Calculated properties

formula	symmetry	system	method	remark	surface energy [J/m²]	measured
tetragonal Mg-Ir compound MgIr$_4$(1 1 0) slab	I4/m	17.2 Å film	PET-MAD-S 1.6 (machine-learned potential)	-	2.98	-
orthorhombic SrZnO$_2$ (strontium zinc oxide)	Pnma	(1 0 0) surface plane, 8.7 Å film	DFT-LDA	doubtful: it includes the strain energy of another functional's geometry	1.38	-
tetragonal Au-Ag-In compound AuAgIn$_4$(1 0 1) slab	P4/mmm	3.8 Å film	DFT-LDA	doubtful: it includes the strain energy of another functional's geometry	0.66	-
monoclinic MgTi$_5$N$_6$ (magnesium titanium nitride)	C2/m	(0 1 0) surface plane, 13.4 Å film	SevenNet-0 (machine-learned potential)	-	2.61	-
rhombohedral HfTiNi$_2$Si$_2$ (hafnium titanium nickel silicide)	R3m	(11$\bar{2}$0) surface plane, 7.9 Å film	HSE06 hybrid DFT	doubtful: it includes the strain energy of another functional's geometry	2.56	-
orthorhombic Ba-Mg-Au compound BaMg$_2$Au(0 0 1) slab	Cmcm	16.8 Å film	HSE06 hybrid DFT	doubtful: it includes the strain energy of another functional's geometry	0.66	-
orthorhombic PbSn$_2$Te$_3$ (lead tin telluride)	Immm	(0 1 0) surface plane, 15.9 Å film	SCAN+rVV10	doubtful: it includes the strain energy of another functional's geometry	0.31	-
rhombohedral Ni-Zn-Ga compound Ni$_6$Zn$_8$Ga(10$\bar{1}$1) slab	R$\bar{3}$	11.1 Å film	r2SCAN meta-GGA	-	1.55	-
LaHfNbN3	P21/m	(100) surface, 11.1 Å film	r2SCAN meta-GGA	-	2.20	-
Sn3GeO8	Immm	(010) surface, 9.9 Å film	rigid-ion Morse (force field)	-	1.91	-
monoclinic Nb-Mo compound NbMo$_5$(0 1 0) slab	C2/m	8.9 Å film	DFT (PBEsol)	-	3.03	-
tetragonal Rb$_2$TeBr$_6$ (rubidium hexabromotellurate)	I4/m	(1 0 1) surface plane, 12.4 Å film	r2SCAN meta-GGA	-	0.07	-
BaIrIn2	Cmcm	(001) surface, 16.1 Å film	r2SCAN+SOC	doubtful: it includes the strain energy of another functional's geometry	0.80	-
tetragonal Fe-Co-Ni compound Fe$_4$Co$_4$Ni$_5$(1 0 0) slab	I4/m	4.5 Å film	r2SCAN meta-GGA	-	2.60	-
orthorhombic Rh$_2$Si (rhodium silicide)	Pnma	(1 0 0) surface plane, 10.7 Å film	DFT (PBEsol)	-	2.57	-
rhombohedral CaZrO$_3$ (calcium zirconate)	R$\bar{3}$	(10$\bar{1}$1) surface plane, 9.2 Å film	SevenNet-0 (machine-learned potential)	-	1.12	-
rhombohedral Pt-Cu compound PtCu$_3$(11$\bar{2}$0) slab	R$\bar{3}$m	6.6 Å film	r2SCAN+D3(BJ)-ATM	-	2.12	-
rhombohedral Fe-Co compound Fe$_6$Co(11$\bar{2}$0) slab	R$\bar{3}$	15.7 Å film	r2SCAN meta-GGA	doubtful: it includes the strain energy of another functional's geometry	2.72	-
Pb3Sn2Se5	R-3m	(11-20) surface, 8.5 Å film	r2SCAN meta-GGA	-	0.24	-
trigonal Pt-Ag compound Pt$_8$Ag(10$\bar{1}$0) slab	P$\bar{3}$1m	8.3 Å film	HSE06 hybrid DFT	doubtful: it includes the strain energy of another functional's geometry	2.10	-
orthorhombic Ta-Nb-Ni compound TaNbNi(1 0 0) slab	Fddd	6.3 Å film	r2SCAN meta-GGA	-	2.61	-
NbRh	P21/m	(010) surface, 13.6 Å film	DFT (PBEsol)	-	2.52	-
fcc cobalt(1 1 1) slab	-	6.0 Å film	DFT-LDA	-	2.75	Co (Fm-3m): mean surface energy 2.282 J/m² (high temperature, near melting point)
wolframite-type GaTaO4	P2/c	(010) surface, 5.6 Å film	HSE06 hybrid DFT	doubtful: the cells may differ in a second way, such as a distortion that only some of them made, so their differences needn't come from the stated change	0.65	-
triclinic K$_2$MnHgCl$_6$ (potassium manganese mercury chloride)	P$\bar{1}$	(1 1 0) surface plane, 14.4 Å film	r2SCAN+rVV10	not the ground state; doubtful: it includes the strain energy of another functional's geometry	0.25	-
CaPtAs	P-6m2	(11-20) surface, 8.4 Å film	DFT (PBEsol)	-	1.15	-
rhombohedral Ir-Co-Ni compound IrCo$_4$Ni$_2$(11$\bar{2}$0) slab	R3m	3.8 Å film	DFT (PBEsol)	-	2.78	-
monoclinic Ir-Zn compound Ir$_3$Zn$_7$(1 0 0) slab	C2/m	20.0 Å film	MACE-MPA-0 (machine-learned potential)	-	1.51	-
Ca4N2ClI	R-3m	(11-20) surface, 7.4 Å film	SOGGA	doubtful: it includes the strain energy of another functional's geometry	0.79	-
tetragonal Mg$_3$SnSe$_4$ (magnesium tin selenide)	I$\bar{4}$2m	(1 0 0) surface plane, 15.4 Å film	r2SCAN+D3(BJ)	-	0.93	-
cubic Ti-Pd-Ni-Sn compound TiPdNiSn(1 1 0) slab	F$\bar{4}$3m	6.6 Å film	r2SCAN meta-GGA	-	1.42	-
tetragonal Sc$_5$Sb$_4$S(1 0 0) slab	I4/mmm	6.0 Å film	HSE06 hybrid DFT	doubtful: it includes the strain energy of another functional's geometry	1.13	-